{"compound": "monoclinic hafnium(IV) oxide", "system": "S(O), substitutional on Wyckoff letter e (multiplicity 4), CN(Hf) = 3, CN(O) = 1, overall mean neighbour distance 2.19 Å", "method": "DFT (r2SCAN)", "Bader charge of the S atom (defect charge +6) [e]": 2.57, "Bader charge of the S atom (defect charge +4) [e]": 0.89, "Bader charge of the S atom (defect charge +2) [e]": -0.15, "Bader charge of the S atom (defect charge 0) [e]": -1.16, "Bader charge of the S atom (defect charge -2) [e]": -1.31}
{"compound": "Y_Hf–V_O complex at the 180° (010) domain wall in orthorhombic Pca2_1 Hf0.5Zr0.5O2", "system": "tetragonal distortion pattern retained, polar layers in registry, alternating cation planes along [001], q = +1, defect pair at fractional coordinates (0, 0, 0) and (0.25, -0.25, -0.25) of the nonpolar parent, 3-coordinate O site, 53 Å² of wall per pair", "method": "HSE06 on r2SCAN+rVV10 geometries", "remark": "not checked against measurements; uncorrected for its images' field, which can attract the wall; the defect changes its form as the wall passes", "size of its energy difference between the two domains [eV]": 0.050}
{"compound": "ZrO2 in the polar orthorhombic Pca2_1 structure with La replacing 12.5% and Ce replacing 6.25% of the cations, charge-balanced by vacancies on 3.12% of the O sites", "system": "zero pressure, one Zr26La4Ce2O62 SQS", "method": "hybrid DFT (HSE06)", "remark": "not checked against measurements; the polar phase is strongly distorted", "lattice constant a [Å]": 5.296, "lattice constant b [Å]": 5.179, "lattice constant c [Å]": 5.184}
{"compound": "titanium(III) nitride", "space_group": "No. 225", "system": "vacancy-mediated Au diffusion, substitutional on the N site, paired with V_N", "method": "DFT (r2SCAN)", "remark": "not checked against measurements; activation energies built on it missed their lab check", "migration barrier (in all three dimensions) [eV]": 3.51, "top of the highest hop in which the guest moves (above the lowest guest-vacancy pair) [eV]": 2.25}